Relaxed structures from a DFT study of an O vacancy near the interface of Hf0.5Zr0.5O2/SiO2 on Si(001)

They can include metastable forms and reference structures, such as a clean host or a free molecule. Learned potentials proposed many of the starting structures, and made any amorphous part.

A periodic cell (H4Hf17O129Si122Zr16, charge +1, net moment 1 μB), relaxed in r2SCAN:
288
Lattice="10.8885 0 0 0 10.8885 0 1.0861 -0.355 38.0228" pbc="T T T"
Si 4.135 3.784 0.204
O 8.342 8.129 0.181
Si 1.631 1.81 0.281
Si 9.514 9.254 0.264
Si 2.061 7.051 0.375
Si 4.145 9.398 0.407
Si 7.191 7.037 0.539
Si 7.681 1.854 0.622
Si 9.29 3.673 0.632
Si 2.854 0.107 1.532
Si 0.303 8.153 1.543
Si 5.732 2.735 1.621
Si 8.585 0.026 1.736
Si 3.138 5.442 1.65
Si 0.218 2.812 1.826
Si 8.334 5.436 1.798
Si 5.665 8.259 1.791
Si 4.316 1.366 2.954
Si 9.833 6.819 3
Si 1.588 9.572 2.963
Si 6.971 4.104 3.131
Si 1.666 4.185 3.053
Si 4.397 6.8 3.114
Si 7.102 9.611 3.069
Si 9.896 1.327 3.176
Si 5.681 0.047 4.389
Si 8.42 2.72 4.41
Si 3.003 2.751 4.367
Si 0.284 5.506 4.417
Si 2.961 8.204 4.355
Si 8.465 8.19 4.379
Si 0.333 -0.032 4.491
Si 5.703 5.471 4.524
Si 1.678 1.389 5.786
Si 7.042 1.391 5.77
Si 4.312 4.095 5.801
Si 9.799 4.106 5.755
Si 7.115 6.845 5.796
Si 1.619 6.872 5.769
Si 4.339 9.545 5.752
Si 9.797 9.526 5.794
Si 8.414 0.017 7.108
Si 0.271 2.741 7.123
Si 5.699 2.749 7.138
Si 2.96 5.491 7.123
Si 5.714 8.197 7.131
Si 3.013 0.026 7.155
Si 8.455 5.461 7.153
Si 0.259 8.178 7.161
Si 4.373 1.392 8.519
Si 9.769 1.378 8.473
Si 1.612 4.132 8.485
Si 7.058 4.101 8.497
Si 4.344 6.821 8.49
Si 9.797 6.823 8.533
Si 1.624 9.544 8.499
Si 7.078 9.56 8.497
Si 11.105 -0.007 9.83
Si 3.005 2.797 9.831
Si 5.745 0.035 9.868
Si 8.399 2.721 9.854
Si 5.699 5.459 9.862
Si 11.146 5.456 9.884
Si 2.999 8.192 9.858
Si 8.415 8.19 9.876
Si 1.609 1.396 11.075
Si 9.73 4.1 11.2
Si 1.631 6.832 11.221
Si 7.035 6.831 11.227
Si 4.4 9.55 11.2
Si 7.075 1.371 11.289
Si 4.364 4.116 11.273
Si 9.752 9.549 11.269
Si 3.01 0.099 12.407
Si 11.103 2.668 12.439
Si 3.008 5.524 12.609
Si 8.382 5.474 12.583
Si 5.721 8.194 12.637
Si 11.151 8.183 12.584
Si 8.372 -0.028 12.702
Si 5.721 2.739 12.663
Si 1.569 4.053 13.72
Si 1.708 9.619 13.751
Si 4.32 1.324 13.941
Si 9.823 1.339 13.937
Si 9.772 6.828 13.945
Si 7.052 4.134 14.038
Si 4.291 6.931 14.053
Si 7.038 9.495 14.163
Si 2.659 2.525 15.075
Si 10.976 5.193 15.086
Si 0.593 0.192 15.171
Si 8.764 2.981 15.204
Si 3.311 8.783 15.233
Si 5.881 5.777 15.323
Si 5.129 10.411 15.254
Si 8.27 7.86 15.469
O 1.606 1.395 15.62
O 9.885 4.093 15.697
O 7.092 6.774 15.778
H 0.881 5.82 16.167
O 3.078 3.34 16.418
O 8.201 2.209 16.532
O 11.226 10.253 16.569
H 5.407 -0.044 16.653
O 5.131 5.425 16.729
O 2.514 8.654 16.697
O 8.931 8.125 16.96
Si 1.306 9.365 17.543
O 6.484 3.569 17.909
Si 7.869 2.737 18.025
Si 2.598 3.395 17.962
O 10.04 5.933 17.984
O 1.074 3.991 18.078
Si 5.316 4.664 18.133
Si 9.801 7.523 18.2
O 11.242 8.258 18.241
O 9.228 3.497 18.529
O 2.673 1.915 18.583
O 3.83 4.225 18.647
Si 10.51 4.517 18.639
O 1.986 10.267 18.704
O 7.461 1.527 18.991
O 5.932 5.589 19.316
Si 2.066 0.77 19.529
O 9.013 7.747 19.634
O 11.445 1.269 19.897
O 6.641 10.105 19.997
O 10.741 4.781 20.215
Si 7.521 0.57 20.276
O 9.112 0.258 20.473
Si 6.357 5.216 20.832
O 2.927 0.602 20.886
Si 10.384 1.034 21.067
O 7.814 4.588 21.117
Si 9.195 8.015 21.227
Hf 5.982 8.822 21.317
O 5.279 4.166 21.479
O 6.331 6.688 21.537
O 10.373 8.982 21.574
O 7.064 1.237 21.669
O 3.257 5.762 21.721
Zr 9.727 4.491 21.82
O 10.024 2.422 21.906
O 4.135 8.248 21.966
O 7.846 8.597 22.039
O 9.339 6.625 22.111
O 2.834 3.153 22.201
Si 3.885 4.364 22.241
O 1.538 7.682 22.196
O 11.048 0.303 22.36
Si 3.007 7.183 22.429
O 5.404 10.282 22.6
Hf 3.125 1.055 22.792
Zr 0.674 9.235 23.143
O 11.291 4.807 23.185
O 2.567 9.983 23.316
Zr 7.57 6.644 23.358
Hf 6.569 0.87 23.555
O 4.876 1.947 23.601
O 1.587 1.827 23.789
O 3.833 4.58 23.908
O 6.445 5.02 23.884
Hf 10.421 1.566 23.96
O 8.397 1.985 24.036
O 8.844 4.88 23.97
O 3.319 7.187 24.106
O 5.86 7.611 24.113
Hf 1.832 3.835 24.223
Zr 4.428 9.201 24.158
O 11.456 7.837 24.724
Zr 10.409 6.03 24.785
O 8.695 7.462 24.847
O 10.594 10.646 24.777
O 6.238 10.161 24.918
Hf 5.014 5.934 25.046
O 3.705 0.333 25.121
Zr 7.505 3.625 25.075
O 10.965 3.078 25.306
O 1.368 5.475 25.524
O 6.559 1.69 25.58
Zr 4.515 2.225 25.765
O 2.675 3.027 25.975
O 5.569 4.036 26.005
Hf 2.133 7.316 26.065
O 3.69 8.762 26.083
O 6.663 6.297 26.401
O 3.745 6.029 26.594
O 8.603 9.739 26.592
O 9.743 5.99 26.668
Zr 6.812 -0.242 26.797
Hf 8.273 7.583 26.847
Hf 10.511 10.44 26.81
O 1.428 0.785 26.919
O 1.246 9.118 26.925
O 7.959 3.757 26.995
Zr 3.008 10.479 26.953
O 9.898 1.461 27.124
Hf 0.902 2.728 27.208
O 4.676 0.912 27.419
O 6.465 8.829 27.652
Zr 6.45 4.941 27.964
O 1.854 6.861 28.113
O 9.932 7.911 28.114
O 7.242 1.129 28.261
O 10.359 3.917 28.272
Hf 8.837 2.507 28.446
O 2.204 3.756 28.425
O 4.858 3.681 28.543
Zr 3.319 5.463 28.585
O 7.991 6.169 28.635
Hf 9.923 5.859 28.823
O 2.761 9.696 28.942
O 10.587 10.32 28.916
O 5.156 6.43 28.965
Zr 11.695 8.501 29.038
Zr 5.551 1.865 29.275
O 0.883 1.875 29.424
O 7.239 3.45 29.495
Hf 5.697 8.375 29.478
O 5.33 10.493 29.766
O 3.674 1.516 29.999
O 11.034 6.934 30.216
Hf 2.299 2.961 30.326
O 9.221 1.876 30.354
O 2.83 5.057 30.497
O 7.316 8.26 30.464
Zr 10.867 0.487 30.604
Hf 3.504 10.365 30.621
O 9.491 4.678 30.802
O 4.346 8.508 31.034
O 0.948 9.363 30.958
O 5.81 2.443 31.385
Zr 7.861 3.235 31.465
O 1.937 0.891 31.697
O 0.954 3.648 31.808
Si 10.496 4.527 32.047
Si 7.665 8.404 32.029
O 6.986 4.924 32.2
Hf 11.123 7.873 32.201
O 9.902 0.026 32.319
O 3.509 3.381 32.257
O 9.127 7.841 32.272
O 2.321 7.201 32.357
O 7.439 9.939 32.487
Zr 2.457 5.161 32.603
O 7.831 1.67 32.74
Si 4.816 2.549 32.669
O 11.147 5.822 32.737
O 6.459 7.599 32.851
O 3.097 9.867 32.871
Si 8.457 0.216 32.968
Si 2.673 0.528 33.126
O 4.21 1.114 33.111
O 9.529 3.695 33.138
O 4.649 5.968 33.076
Hf 3.95 7.983 33.069
Si 6.29 5.969 33.182
O 5.561 3.195 34.003
O 11.151 8.698 34.02
O 1.832 1.002 34.381
O 8.551 0.058 34.619
O 2.352 5.139 34.564
O 7.045 5.846 34.639
Si 9.52 3.485 34.771
O 3.284 7.605 34.914
O 10.718 2.517 35.226
O 8.045 2.721 35.231
O 9.168 7.501 35.321
Si 6.24 2.842 35.405
Si 10.701 8.112 35.443
O 9.384 4.908 35.458
Si 11.69 1.189 35.636
Si 8.323 6.157 35.611
Si 2.349 6.423 35.554
Si 7.905 1.012 35.696
O 6.287 1.233 35.707
O 11.704 6.898 35.815
O 5.848 3.722 36.671
O 10.828 9.206 36.672
O 1.776 1.291 36.938
O 2.835 5.907 37.01
O 8.573 0.861 37.105
O 7.725 6.139 37.109
H 5.922 9.576 37.219
H 10.824 3.712 37.302
O 3.969 2.43 37.856
O 4.176 7.885 37.939

A periodic cell (H4Hf17O129Si122Zr16, charge +2), relaxed in r2SCAN:
288
Lattice="10.8885 0 0 0 10.8885 0 1.0861 -0.355 38.0228" pbc="T T T"
Si 1.831 2.325 0.105
Si 3.948 3.617 0.241
O 8.299 8.038 0.16
O 2.215 0.737 0.265
Si 1.996 6.904 0.33
Si 4.161 9.14 0.338
Si 9.493 9.143 0.256
Si 7.655 1.801 0.621
Si 9.257 3.626 0.644
Si 7.16 6.946 0.563
Si 0.287 8.058 1.532
Si 2.993 10.784 1.499
Si 5.67 2.664 1.606
Si 3.111 5.366 1.66
Si 8.57 10.84 1.709
Si 0.243 2.806 1.765
Si 8.31 5.367 1.816
Si 5.655 8.137 1.821
Si 4.32 1.262 2.948
Si 1.598 9.483 2.932
Si 9.816 6.749 3.006
Si 9.932 1.258 3.101
Si 6.94 4.023 3.12
Si 1.635 4.141 3.079
Si 4.372 6.708 3.134
Si 7.085 9.548 3.056
Si 2.985 2.67 4.345
Si 5.686 -0.022 4.399
Si 8.436 2.646 4.364
Si 0.266 5.457 4.441
Si 2.954 8.134 4.358
Si 8.45 8.131 4.37
Si 5.691 5.387 4.531
Si 0.34 10.789 4.451
Si 9.783 4.037 5.745
Si 4.333 9.479 5.75
Si 1.668 1.318 5.771
Si 7.061 1.331 5.752
Si 4.296 4.012 5.792
Si 1.611 6.817 5.779
Si 7.105 6.78 5.787
Si 9.795 9.472 5.77
Si 3.01 -0.031 7.147
Si 8.421 -0.04 7.097
Si 0.266 2.678 7.108
Si 5.706 2.686 7.121
Si 2.957 5.425 7.115
Si 8.448 5.401 7.143
Si 5.712 8.136 7.125
Si 0.253 8.133 7.154
Si 4.377 1.334 8.506
Si 9.77 1.324 8.466
Si 7.052 4.047 8.487
Si 1.607 4.073 8.474
Si 4.341 6.762 8.481
Si 9.793 6.771 8.52
Si 1.62 9.495 8.493
Si 7.08 9.506 8.483
Si 11.109 -0.053 9.824
Si 3.01 2.746 9.817
Si 8.399 2.673 9.842
Si 3 8.142 9.846
Si 5.749 -0.016 9.858
Si 5.7 5.409 9.854
Si 11.148 5.408 9.871
Si 8.417 8.142 9.865
Si 1.614 1.351 11.066
Si 9.73 4.057 11.187
Si 1.633 6.787 11.21
Si 7.035 6.787 11.215
Si 4.402 9.502 11.189
Si 7.077 1.326 11.278
Si 4.366 4.07 11.263
Si 9.754 9.505 11.259
Si 3.018 0.058 12.398
Si 11.108 2.63 12.423
Si 8.389 5.439 12.571
Si 3.015 5.485 12.597
Si 11.159 8.145 12.574
Si 5.725 8.152 12.627
Si 8.379 -0.067 12.692
Si 5.728 2.698 12.651
Si 1.572 4.018 13.701
Si 1.713 9.584 13.744
Si 4.327 1.288 13.931
Si 9.829 1.306 13.925
Si 9.778 6.797 13.934
Si 7.058 4.102 14.023
Si 4.295 6.894 14.047
Si 7.043 9.459 14.149
Si 2.667 2.499 15.058
Si 10.987 5.165 15.069
Si 0.604 0.169 15.159
Si 8.775 2.96 15.185
Si 3.32 8.752 15.225
Si 5.138 10.377 15.243
Si 5.895 5.747 15.311
Si 8.279 7.833 15.46
O 1.618 1.369 15.614
O 9.896 4.067 15.689
O 7.108 6.741 15.772
H 0.894 5.791 16.149
O 3.089 3.334 16.394
O 8.21 2.203 16.522
H 5.418 -0.081 16.644
O 11.236 10.234 16.562
O 5.152 5.4 16.725
O 2.531 8.638 16.697
O 8.935 8.11 16.955
Si 1.319 9.35 17.532
Si 2.616 3.389 17.936
O 6.508 3.56 17.938
Si 7.895 2.731 18.012
O 10.048 5.925 17.978
O 1.094 3.988 18.074
Si 5.333 4.651 18.131
Si 9.815 7.517 18.188
O 11.257 8.245 18.238
O 2.687 1.903 18.547
O 9.252 3.488 18.53
O 3.846 4.208 18.639
Si 10.53 4.513 18.623
O 1.986 10.256 18.703
O 7.509 1.507 18.971
O 5.933 5.586 19.321
Si 2.071 0.773 19.497
O 9.045 7.749 19.64
O 0.567 1.29 19.876
O 6.675 10.113 20
O 10.757 4.786 20.205
Si 7.55 0.581 20.27
O 9.135 0.272 20.518
Si 6.362 5.223 20.834
O 2.931 0.625 20.862
Si 10.418 1.06 21.063
O 7.825 4.619 21.145
Si 9.221 8.032 21.226
Hf 5.998 8.826 21.299
O 5.293 4.173 21.5
O 6.325 6.695 21.544
O 7.071 1.278 21.645
O 10.378 9.018 21.6
Zr 9.748 4.519 21.806
O 3.279 5.784 21.758
O 10.054 2.446 21.912
O 4.15 8.275 21.997
O 7.856 8.593 22.031
O 9.374 6.649 22.126
O 2.823 3.191 22.202
O 1.552 7.705 22.225
Si 3.9 4.377 22.258
O 11.125 0.35 22.352
Si 3.022 7.207 22.452
O 5.458 10.284 22.591
Hf 3.103 1.09 22.757
Zr 0.696 9.276 23.147
O 11.301 4.847 23.192
Zr 7.581 6.662 23.344
O 2.596 10.019 23.323
Hf 6.581 0.906 23.52
O 4.868 1.956 23.553
O 1.611 1.874 23.826
O 3.859 4.571 23.938
O 6.454 5.048 23.918
Hf 10.444 1.612 23.951
O 8.418 2.015 24.037
O 8.857 4.915 23.981
O 3.335 7.202 24.131
O 5.875 7.632 24.122
Zr 4.459 9.23 24.148
Hf 1.833 3.884 24.234
O 11.468 7.896 24.747
O 10.61 -0.198 24.769
Zr 10.422 6.084 24.773
O 8.696 7.5 24.842
O 6.255 10.205 24.914
O 3.725 0.378 25.132
Zr 7.53 3.659 25.079
Hf 5.024 5.97 25.066
O 10.976 3.125 25.318
O 6.552 1.747 25.545
O 1.376 5.532 25.531
Zr 4.51 2.297 25.696
O 2.678 3.096 26.015
O 5.587 4.083 26.049
Hf 2.147 7.374 26.072
O 3.707 8.809 26.082
O 6.647 6.393 26.435
O 3.761 6.066 26.639
O 8.62 9.788 26.594
O 9.747 6.049 26.664
Zr 6.843 -0.167 26.769
Hf 8.296 7.637 26.837
Hf 10.539 10.494 26.8
O 1.446 0.843 26.934
O 1.281 9.184 26.941
Zr 3.04 10.547 26.937
O 7.969 3.836 27.002
O 9.915 1.513 27.123
Hf 0.926 2.79 27.212
O 4.66 1.056 27.411
O 6.444 8.941 27.678
Zr 6.472 5.031 27.97
O 1.871 6.931 28.125
O 9.957 7.967 28.107
O 7.244 1.226 28.222
O 10.373 3.967 28.27
Hf 8.854 2.566 28.434
O 2.179 3.882 28.477
O 4.854 3.861 28.617
Zr 3.346 5.565 28.614
O 8.006 6.237 28.648
Hf 9.937 5.908 28.812
O 10.605 10.375 28.901
O 5.118 6.599 29.038
Zr 11.706 8.553 29.037
O 2.853 9.75 28.96
Zr 5.571 1.99 29.225
O 0.913 1.923 29.453
O 7.26 3.523 29.484
Hf 5.666 8.529 29.475
O 5.357 -0.228 29.739
O 3.679 1.674 29.991
O 11.035 6.963 30.202
O 9.229 1.92 30.34
Hf 2.276 3.063 30.341
O 7.294 8.361 30.423
Zr 10.869 0.518 30.597
O 2.803 5.142 30.605
Hf 3.55 10.58 30.578
O 9.542 4.726 30.816
O 0.901 9.402 30.948
O 4.4 8.807 31.248
O 5.844 2.495 31.341
Zr 7.889 3.279 31.46
O 1.953 0.787 31.726
O 0.973 3.636 31.874
O 2.329 7.31 32.049
Si 7.665 8.461 31.989
Si 10.538 4.556 32.066
O 6.989 4.937 32.237
O 9.126 7.879 32.2
Hf 11.1 7.896 32.159
O 9.932 0.052 32.314
O 3.528 3.412 32.318
O 7.46 9.993 32.461
Si 4.827 2.505 32.601
Zr 2.545 5.259 32.621
O 7.866 1.711 32.733
O 4.245 0.989 32.827
O 11.252 5.834 32.758
O 6.512 7.633 32.82
Si 8.486 0.251 32.955
O 4.637 6.062 32.951
Hf 3.769 8.072 33.013
O 9.504 3.763 33.128
Si 6.272 6.034 33.144
Si 2.672 0.573 33.196
O 2.912 9.874 33.45
O 5.517 3.044 33.998
O 11.165 8.461 34.064
O 2.017 1.584 34.253
O 2.753 6.601 34.432
O 8.614 0.059 34.592
O 6.852 5.899 34.673
Si 9.416 3.535 34.755
O 1.854 4.283 34.862
O 8.009 2.681 35.242
O 10.708 2.676 35.197
Si 1.47 2.707 35.291
O 9.01 7.503 35.319
Si 6.18 2.71 35.412
O 9.189 4.933 35.441
Si 10.603 7.922 35.463
Si 1.935 5.838 35.594
Si 8.141 6.176 35.636
Si 7.941 0.957 35.696
O 6.313 1.107 35.697
O 11.395 6.527 35.846
O 5.62 3.534 36.646
O 2.166 2.318 36.676
O 10.87 9.008 36.659
O 2.661 5.667 37.009
O 8.617 0.814 37.094
O 7.594 6.109 37.145
H 5.941 9.319 37.15
H 10.713 3.722 37.306
O 4.14 7.68 37.793

A periodic cell (H4Hf17O129Si122Zr16, charge +2), relaxed in r2SCAN:
288
Lattice="10.8885 0 0 0 10.8885 0 1.0861 -0.355 38.0228" pbc="T T T"
O 2.977 2.632 0.045
Si 4.165 3.735 0.19
O 8.474 8.126 0.229
Si 2.146 7.025 0.318
Si 9.62 9.277 0.257
Si 4.282 9.343 0.415
Si 1.811 1.579 0.478
Si 9.419 3.553 0.496
Si 7.312 7.016 0.478
Si 7.79 1.744 0.569
Si 0.415 8.138 1.547
Si 5.85 2.695 1.579
Si 3.183 5.394 1.646
Si 8.479 5.351 1.689
Si 3.054 10.871 1.707
Si 8.674 -0.017 1.801
Si 0.288 2.719 1.819
Si 5.789 8.189 1.807
Si 9.93 6.758 2.943
Si 4.486 1.339 2.992
Si 1.733 4.116 3.029
Si 1.692 9.487 3.025
Si 7.098 4.061 3.067
Si 4.475 6.74 3.091
Si 7.197 9.549 3.089
Si 9.979 1.286 3.213
Si 5.804 0.002 4.438
Si 3.098 2.702 4.373
Si 8.501 2.689 4.43
Si 0.361 5.447 4.41
Si 3.063 8.125 4.403
Si 8.567 8.113 4.38
Si 5.806 5.406 4.49
Si 0.426 10.805 4.523
Si 1.769 1.344 5.794
Si 7.147 1.349 5.798
Si 4.411 4.049 5.788
Si 9.88 4.067 5.761
Si 1.701 6.795 5.777
Si 7.195 6.785 5.782
Si 4.43 9.501 5.765
Si 9.885 9.463 5.796
Si 8.51 -0.039 7.135
Si 0.354 2.696 7.14
Si 3.052 5.427 7.141
Si 5.803 8.142 7.145
Si 3.095 -0.023 7.18
Si 5.778 2.701 7.159
Si 8.527 5.412 7.17
Si 0.344 8.118 7.178
Si 4.447 1.349 8.532
Si 9.854 1.332 8.487
Si 1.694 4.08 8.498
Si 7.13 4.056 8.51
Si 4.423 6.776 8.497
Si 9.866 6.778 8.54
Si 1.699 9.496 8.506
Si 7.156 9.511 8.506
Si 0.293 -0.057 9.858
Si 5.817 -0.011 9.889
Si 3.074 2.745 9.864
Si 8.47 2.671 9.879
Si 0.33 5.408 9.899
Si 5.769 5.412 9.89
Si 3.072 8.145 9.878
Si 8.486 8.141 9.903
Si 1.676 1.347 11.1
Si 9.795 4.061 11.21
Si 1.694 6.79 11.228
Si 7.098 6.79 11.245
Si 4.465 9.508 11.209
Si 7.137 1.327 11.306
Si 4.428 4.072 11.294
Si 9.816 9.506 11.286
Si 3.076 0.054 12.451
Si 11.161 2.623 12.471
Si 8.442 5.427 12.619
Si 3.063 5.483 12.633
Si 11.211 8.131 12.611
Si 8.428 -0.075 12.727
Si 5.782 2.695 12.696
Si 5.778 8.156 12.662
Si 1.616 4.024 13.734
Si 1.763 9.568 13.767
Si 4.378 1.289 13.978
Si 9.869 1.297 13.951
Si 9.827 6.785 13.968
Si 7.1 4.096 14.062
Si 4.33 6.91 14.062
Si 7.084 9.458 14.18
Si 2.697 2.499 15.111
Si 11.032 5.155 15.133
Si 0.636 0.142 15.199
Si 8.807 2.931 15.252
Si 3.353 8.754 15.289
Si 5.19 10.382 15.3
Si 5.911 5.747 15.356
Si 8.318 7.823 15.498
O 1.651 1.348 15.605
O 9.94 4.041 15.694
O 7.14 6.731 15.771
H 0.942 5.781 16.205
O 3.07 3.328 16.441
O 8.23 2.162 16.558
O 11.264 10.199 16.574
H 5.494 -0.079 16.693
O 5.112 5.434 16.728
O 2.55 8.628 16.73
O 8.972 8.116 16.961
Si 1.334 9.333 17.593
O 6.507 3.6 17.813
Si 7.861 2.735 18.045
Si 2.592 3.379 18.001
O 10.044 5.911 17.959
O 1.073 3.986 18.097
Si 5.323 4.658 18.139
Si 9.816 7.497 18.229
O 11.269 8.215 18.252
O 9.229 3.486 18.521
O 2.661 1.89 18.586
O 3.843 4.203 18.647
Si 10.506 4.512 18.675
O 1.998 10.258 18.724
O 7.374 1.563 19.008
O 5.939 5.58 19.302
Si 2.053 0.765 19.57
O 9.001 7.739 19.622
O 11.423 1.258 19.888
O 6.591 10.119 19.988
O 10.717 4.805 20.231
Si 7.474 0.577 20.285
O 9.077 0.289 20.412
Si 6.326 5.237 20.845
O 2.908 0.607 20.914
Si 10.34 1.049 21.054
O 7.778 4.594 21.105
Si 9.16 8.036 21.225
Hf 5.928 8.86 21.346
O 5.229 4.197 21.466
O 6.299 6.721 21.513
O 10.344 9.005 21.533
O 7.043 1.235 21.681
O 3.208 5.785 21.708
Zr 9.68 4.509 21.849
O 9.978 2.445 21.872
O 4.076 8.272 21.925
O 7.814 8.63 22.022
O 9.293 6.646 22.097
O 2.796 3.168 22.192
Si 3.835 4.389 22.239
O 1.484 7.701 22.187
O 10.979 0.319 22.352
Si 2.957 7.21 22.416
O 5.33 10.33 22.605
Hf 3.092 1.081 22.837
Zr 11.509 9.254 23.14
O 11.246 4.834 23.18
O 2.506 10 23.316
Zr 7.526 6.688 23.361
Hf 6.517 0.904 23.575
O 4.84 2.001 23.608
O 1.525 1.855 23.778
O 3.776 4.615 23.899
O 6.397 5.063 23.855
Hf 10.362 1.588 23.956
O 8.342 2.032 24.021
O 8.796 4.915 23.951
O 3.276 7.224 24.092
O 5.81 7.663 24.074
Hf 1.78 3.861 24.229
Zr 4.366 9.241 24.169
O 11.411 7.861 24.716
O 10.519 -0.22 24.758
Zr 10.36 6.059 24.791
O 8.657 7.509 24.827
O 6.176 10.2 24.917
Hf 4.96 5.973 25.024
O 3.644 0.383 25.093
Zr 7.452 3.665 25.069
O 10.899 3.112 25.291
O 1.318 5.505 25.527
O 6.513 1.724 25.587
Zr 4.462 2.268 25.785
O 2.616 3.053 25.971
O 5.517 4.076 25.966
Hf 2.086 7.348 26.069
O 3.628 8.808 26.082
O 6.613 6.324 26.355
O 9.664 6.008 26.649
O 3.704 6.063 26.584
O 8.529 9.777 26.584
Zr 6.742 -0.201 26.804
Hf 8.209 7.623 26.828
Hf 10.437 10.48 26.803
O 1.346 0.822 26.874
O 1.179 9.15 26.909
O 7.892 3.791 26.992
Zr 2.92 10.517 26.957
O 9.809 1.5 27.116
Hf 0.814 2.76 27.204
O 4.611 0.933 27.408
O 6.386 8.842 27.603
Zr 6.378 4.974 27.932
O 1.829 6.913 28.117
O 9.869 7.931 28.085
O 7.166 1.173 28.26
O 10.278 3.953 28.255
O 2.11 3.806 28.409
Hf 8.762 2.546 28.461
O 4.778 3.689 28.464
Zr 3.261 5.49 28.589
O 7.896 6.233 28.604
Hf 9.826 5.886 28.816
O 2.646 9.806 28.943
O 10.497 10.343 28.881
O 5.119 6.436 28.952
Zr 11.614 8.533 29.025
Zr 5.471 1.917 29.259
O 11.659 1.894 29.38
Hf 5.697 8.382 29.443
O 7.131 3.478 29.493
O 5.301 10.516 29.727
O 3.578 1.548 29.969
O 10.95 6.945 30.197
Hf 2.181 2.971 30.29
O 9.115 1.929 30.372
O 7.366 8.423 30.372
O 2.824 5.035 30.498
Zr 10.749 0.494 30.593
Hf 3.514 10.401 30.601
O 9.361 4.752 30.727
O 4.262 8.493 30.908
O 11.666 9.365 30.933
O 5.695 2.509 31.411
Zr 7.736 3.248 31.488
O 11.702 3.714 31.713
O 1.693 0.898 31.753
Si 10.36 4.591 31.974
Si 7.581 8.485 31.969
O 9.738 -0.024 32.232
O 3.289 3.277 32.248
O 6.951 4.989 32.222
Hf 11.014 7.89 32.178
O 2.232 7.14 32.271
O 9.011 7.876 32.324
O 7.29 9.975 32.522
Si 4.602 2.433 32.624
Zr 2.314 5.119 32.58
O 6.274 7.647 32.587
O 4.081 0.887 32.696
O 11.026 5.848 32.718
O 2.908 9.73 32.717
O 7.75 1.691 32.805
Hf 3.878 7.921 32.934
Si 8.357 0.215 33
O 9.405 3.743 33.035
Si 2.536 0.382 33.051
O 4.597 5.933 33.084
Si 6.233 6.072 33.138
O 11.191 8.737 34.003
O 4.997 2.818 34.152
O 2.247 5.152 34.548
O 8.584 -0.031 34.611
O 2.06 0.677 34.559
O 7.275 3.796 34.614
Si 8.881 3.756 34.592
O 6.986 6.351 34.579
O 3.255 7.6 34.829
Si 6.102 2.953 35.308
O 9.323 5.144 35.261
O 9.293 2.416 35.384
O 9.183 7.73 35.416
Si 10.747 8.207 35.44
Si 2.326 6.45 35.501
Si 8.292 6.393 35.53
Si 8.331 1.115 35.687
O 6.752 1.54 35.758
Si 2.579 -0.216 35.881
O 11.712 6.977 35.866
O 5.618 3.731 36.659
O 10.943 9.299 36.697
O 2.865 5.935 36.962
O 2.127 0.761 37.137
O 7.757 6.238 37.07
O 8.7 0.604 37.164
H 10.979 3.537 37.156
H 6.028 9.589 37.253
O 4.308 7.835 37.967
